First-principles data

Crystal & Space group & System & Method & Result \\
\hline
Cr3Ge & Pm-3n & on the lattice of Cr3Si & PBEsol & mean nearest-neighbour (NN) spacing 2.298 angstrom; ⟨d⟩ from the Ge site to its 12 NNs 2.496 angstrom \\
infinite-layer CaCuO$_{2}$ & - & +2% biaxial strain parallel to (100), zero out-of-plane strain & PBEsol & mean nearest-neighbour (NN) spacing 2.065 angstrom; minimum distance from O to its nearest neighbors 1.909 angstrom; longest center-to-vertex distance in the O coordination polyhedron 1.947 angstrom \\
ordered ZnS$_{0.5}$Se$_{0.5}$ & P3m1 & -1.5% biaxial strain parallel to (0001), zero out-of-plane strain & PBEsol & mean nearest-neighbour (NN) spacing 2.326 angstrom; minimum distance from Se to its nearest neighbors 2.386 angstrom; longest center-to-vertex distance in the Se coordination polyhedron 2.423 angstrom \\
C$_{2}$Hf & P6/mmm & keeping the HfB$_{2}$ lattice & r2SCAN & mean nearest-neighbour (NN) spacing 2.043 angstrom; ⟨d⟩ from the C site to its 3 NNs 1.809 angstrom \\